[r²SCAN] ordered GaP0.2As0.8 (I-4m2): ΔEf = -0.5 eV/atom
[HSE] lithium barium scandium arsenide (LiBaScAs2) (I-4m2), keeping the LiBaScP2 lattice: calculated E_gap = 1.1 eV
[DD-RSH-CAM] ordered K0.5Rb0.5LiS (P4mm): calculated E_gap = 4.9 eV
[HSE] IGZO (R3m), shear strain of +4.5% between the [0001] and [11-20] directions: calculated E_gap = 2.9 eV [expt.: unstrained InGaZnO4 (R-3m): band gap = 3.5 eV (single crystal)]